With DFT-PBEsol, we obtain for the trigonal Hf₆CN₂ (101̄0) surface in P3̄1m, no. 162 a surface formation energy of 2.32 J/m^2.

Calculations on an interstitial H atom (Hᵢ) in tetragonal RbCaAs in P4/nmm, no. 129 with the study of a defect (r2SCAN+rVV10, against HSE06's band edges, with one trapped carrier's self-interaction removed) yield an E_f(defect) at E_F = (E_V + E_C)/2 for the most favorable chemical potentials of 1.12 eV.

Calculations on triclinic Ba₇CdAl₁₆O₃₂ in P1, no. 1 (NM calculation) with r2SCAN0 yield a D_calc of 4.11 g/cm3.

With DFT (r2SCAN), we obtain for the (10-1) surface of Na2Zn(PO4)(OH) in P21/c a surface formation energy of 0.58 J/m^2.

Calculations on monoclinic TlHgSe in C2/m, no. 12 with DFT (r2SCAN) yield a D_calc of 8.91 g/cm3, a formation energy with respect to competing phases of 35 meV per atom and a cohesive energy of the solid of 1.97 eV per atom.

Calculations on tetragonal Ba₄OF₆ in P4₂/nmc, no. 137 with DFT (r2SCAN) yield a D_calc of 4.76 g/cm3, a formation energy with respect to competing phases of 25 meV per atom and a cohesive energy of the solid of 5.38 eV per atom.

With DFT (r2SCAN), we obtain for orthorhombic Sr₃Ag₂Ge₃ in Cmcm, no. 63 a volume per atom of 26.3 Å³ per atom.

Calculations on a neutral N vacancy in ScTi2N3 in Immm (N-rich) with DFT (r2SCAN) yield a formation energy of 3.44 eV.

Calculations on tetragonal Rh₅InAl₄ in P4/mmm, no. 123 with DFT (r2SCAN) yield a magnetic moment of 0.00 μ_B/atom.

Calculations on rhombohedral La₇Y₂₄GaO₄₈ in R3̄, no. 148 (element: Ga) with r2SCAN, harmonic yield a lowest zone-center optical phonon frequency from r2SCAN (imaginary modes shown as negative) of 68 cm-1, a frequency of the top phonon branch at Γ at the r2SCAN level, ignoring LO-TO splitting of 599 cm-1, a r2SCAN frequency of the softest cell-doubling mode (imaginary shown as negative) of 52 cm-1, a frequency of the most unstable phonon mode from r2SCAN (negative, or 0 if all modes are stable) of 0 cm-1, a max. phonon freq. (r2SCAN) of 609 cm-1 and a r2SCAN phonon frequency averaged over all modes of 303 cm-1.

With the study of doping limits (r2SCAN, against HSE06's band edges), we obtain for orthorhombic SrPbO₃ an n-type doping limit below the CBM of -1.23 eV and a VBM-referenced Fermi energy at the hole-doping limit of 1.07 eV.

With DFT (r2SCAN), we obtain for Cd3(BO3)2 in P-1 an O vacancy formation energy E_vac at the surface of 4.19 eV.

Calculations on hexagonal V₆₄GeSi₃₁C₃₂ in P6̄m2, no. 187 with DFT (r2SCAN) yield a magnetic moment of 0.00 μ_B/atom.

With the study of doping limits (r2SCAN, against HSE06's band edges), we obtain for monoclinic Ag₂CdSnSeS₃ in Cm, no. 8 an n-type doping limit below the CBM of -0.007 eV and a VBM-referenced Fermi energy at the hole-doping limit of 0.35 eV.

Calculations on Mn on Ga's site in Ag3InGa2Se6 in I-4 with r2SCAN+rVV10, against HSE06's band edges yield a donor ionisation energy (E_C − E_D) of 1.05 eV, an acceptor ionization energy of 0.21 eV and a trap depth of the deepest defect level, relative to the nearest band edge of 0.21 eV.

Calculations on trigonal K₂TiTeO₆ in P3̄1c, no. 163 with r2SCAN+rVV10 yield a shear modulus of 37 GPa and an E-modulus of 95 GPa.

With r2SCAN+D4, we obtain for tetragonal BiSbOS₂ in P4/nmm, no. 129 a calculated E_g of 0.32 eV.

With DFT (r2SCAN), we obtain for rhombohedral V₄C₃H in R3̄m, no. 166 a volume per atom of 8.6 Å³ per atom.

With DFT (r2SCAN), we obtain for orthorhombic Zn₃SeS₂ in Imm2, no. 44 a shear modulus of 34 GPa and an E-modulus of 88 GPa.

With DFT (r2SCAN), we obtain for orthorhombic CoTh₃Te₂ in Cmcm, no. 63 (remark: the magnetic order is undecided) a largest atomic magnetic moment of 0.12 μ_B, a magnetization of 0.00 T, an abs((N_↑ − N_↓)/(N_↑ + N_↓)) at E_F of 0.00 % and an energy of the lowest non-ferromagnetic order relative to the ferromagnetic state of -2 meV per magnetic atom.

Calculations on the orthorhombic MoAl₂ (010) surface in Cmcm, no. 63 with the study of adsorption in HSE06 (starting from r2SCAN's structures) yield an E_ads(H) from HSE06 of -0.23 eV, an E_ads(S) from HSE06 of -1.63 eV and an E_ads(H) − E_ads(S) (HSE06) of 1.40 eV.

Calculations on rhombohedral Ti₅WRe₄ in R3̄m, no. 166 with DFT (r2SCAN) yield a volume per atom of 15.1 Å³ per atom.

With G0W0 from r2SCAN (with r2SCAN's spin-orbit coupling added), we obtain for monoclinic Ba₂BiTaO₆ in C2/m, no. 12 a calculated spin-orbit-corrected G0W0 minimum direct gap of 3.33 eV and a calculated energy of the minimum direct gap above E_g in G₀W₀ with SO coupling of 0.06 eV.

With DFT-PBEsol, we obtain for monoclinic Hf₅Zr₂N₂ in C2/m, no. 12 a formation energy of -0.84 eV per atom.